Simulation summary

Calculations on PdCu3Ga3 (space group P63/m) with r2SCAN meta-GGA yield a ratio of absorption cross-section to particle volume for a small sphere suspended in water at wavelengths of 400 to 700 nm of 14 μm²/μm³ and a ratio of absorption cross-section to particle volume for a small sphere suspended in water at wavelengths of 700 to 1350 nm of 5.0 μm²/μm³.
With r2SCAN meta-GGA, we obtain for rhombohedral Sc<sub>2</sub>C (space group R-3m) a ratio of absorption cross-section to particle volume for a small sphere suspended in water at wavelengths of 400 to 700 nm of 19 μm²/μm³ and a ratio of absorption cross-section to particle volume for a small sphere suspended in water at wavelengths of 700 to 1350 nm of 7.3 μm²/μm³.
Calculations on the lanthanum silver nitride La3AgN3 (space group No. 123) with r2SCAN meta-GGA yield a ratio of absorption cross-section to particle volume for a small sphere suspended in water at wavelengths of 400 to 700 nm of 8.2 μm²/μm³ and a ratio of absorption cross-section to particle volume for a small sphere suspended in water at wavelengths of 700 to 1350 nm of 14 μm²/μm³.
Calculations on trigonal BaAsTeO<sub>6</sub> (space group P312) with r2SCAN meta-GGA yield a ratio of absorption cross-section to particle volume for a small sphere suspended in water at wavelengths of 400 to 700 nm of 1.3 μm²/μm³ and a ratio of absorption cross-section to particle volume for a small sphere suspended in water at wavelengths of 700 to 1350 nm of 0.24 μm²/μm³.
Calculations on tetragonal MnNi<sub>5</sub>Zn<sub>4</sub> (space group P4/mmm) with r2SCAN meta-GGA yield a ratio of absorption cross-section to particle volume for a small sphere suspended in water at wavelengths of 400 to 700 nm of 24 μm²/μm³ and a ratio of absorption cross-section to particle volume for a small sphere suspended in water at wavelengths of 700 to 1350 nm of 5.9 μm²/μm³.
Calculations on orthorhombic LaPdGa<sub>4</sub> (space group Cmcm) with r2SCAN meta-GGA yield a ratio of absorption cross-section to particle volume for a small sphere suspended in water at wavelengths of 400 to 700 nm of 15 μm²/μm³ and a ratio of absorption cross-section to particle volume for a small sphere suspended in water at wavelengths of 700 to 1350 nm of 3.6 μm²/μm³.
With r2SCAN meta-GGA, we obtain for orthorhombic Ba<sub>3</sub>Rh<sub>2</sub>In<sub>3</sub> (space group Cmcm) a ratio of absorption cross-section to particle volume for a small sphere suspended in water at wavelengths of 400 to 700 nm of 25 μm²/μm³ and a ratio of absorption cross-section to particle volume for a small sphere suspended in water at wavelengths of 700 to 1350 nm of 6.8 μm²/μm³.
With r2SCAN meta-GGA, we obtain for hexagonal ScNi<sub>2</sub>Sn (space group P6<sub>3</sub>/mmc) a ratio of absorption cross-section to particle volume for a small sphere suspended in water at wavelengths of 400 to 700 nm of 17 μm²/μm³ and a ratio of absorption cross-section to particle volume for a small sphere suspended in water at wavelengths of 700 to 1350 nm of 6.7 μm²/μm³.
Calculations on rhombohedral YSc<sub>2</sub>MgCu<sub>4</sub> (space group R-3m) with r2SCAN meta-GGA yield a ratio of absorption cross-section to particle volume for a small sphere suspended in water at wavelengths of 400 to 700 nm of 27 μm²/μm³ and a ratio of absorption cross-section to particle volume for a small sphere suspended in water at wavelengths of 700 to 1350 nm of 6.0 μm²/μm³.
With r2SCAN meta-GGA, we obtain for orthorhombic Ta<sub>2</sub>RhAu (space group Pmmm) a ratio of absorption cross-section to particle volume for a small sphere suspended in water at wavelengths of 400 to 700 nm of 15 μm²/μm³ and a ratio of absorption cross-section to particle volume for a small sphere suspended in water at wavelengths of 700 to 1350 nm of 4.8 μm²/μm³.
Calculations on tetragonal AgAu<sub>2</sub>Zn<sub>2</sub> (space group P4/mbm) with r2SCAN meta-GGA yield a ratio of absorption cross-section to particle volume for a small sphere suspended in water at wavelengths of 400 to 700 nm of 15 μm²/μm³ and a ratio of absorption cross-section to particle volume for a small sphere suspended in water at wavelengths of 700 to 1350 nm of 3.5 μm²/μm³.
Calculations on orthorhombic Cu<sub>4</sub>Au<sub>3</sub>In (space group Pmma) with r2SCAN meta-GGA yield a ratio of absorption cross-section to particle volume for a small sphere suspended in water at wavelengths of 400 to 700 nm of 26 μm²/μm³ and a ratio of absorption cross-section to particle volume for a small sphere suspended in water at wavelengths of 700 to 1350 nm of 2.0 μm²/μm³.
Calculations on orthorhombic Y<sub>2</sub>ScIrGa<sub>3</sub>Ge<sub>2</sub> (space group Amm2) with r2SCAN meta-GGA yield a ratio of absorption cross-section to particle volume for a small sphere suspended in water at wavelengths of 400 to 700 nm of 9.1 μm²/μm³ and a ratio of absorption cross-section to particle volume for a small sphere suspended in water at wavelengths of 700 to 1350 nm of 2.5 μm²/μm³.
With r2SCAN meta-GGA, we obtain for orthorhombic Y<sub>3</sub>Pt<sub>2</sub>Sn<sub>3</sub> (space group Cmcm) a ratio of absorption cross-section to particle volume for a small sphere suspended in water at wavelengths of 400 to 700 nm of 15 μm²/μm³ and a ratio of absorption cross-section to particle volume for a small sphere suspended in water at wavelengths of 700 to 1350 nm of 5.8 μm²/μm³.
Calculations on orthorhombic Pt<sub>3</sub>Au<sub>2</sub>Ga<sub>8</sub> (space group Cmmm) with r2SCAN meta-GGA yield a ratio of absorption cross-section to particle volume for a small sphere suspended in water at wavelengths of 400 to 700 nm of 15 μm²/μm³ and a ratio of absorption cross-section to particle volume for a small sphere suspended in water at wavelengths of 700 to 1350 nm of 3.9 μm²/μm³.
Calculations on tetragonal Y<sub>5</sub>Bi<sub>4</sub>As (space group I4/mmm) with r2SCAN+rVV10 yield a ratio of absorption cross-section to particle volume for a small sphere suspended in water at wavelengths of 400 to 700 nm of 12 μm²/μm³ and a ratio of absorption cross-section to particle volume for a small sphere suspended in water at wavelengths of 700 to 1350 nm of 4.2 μm²/μm³.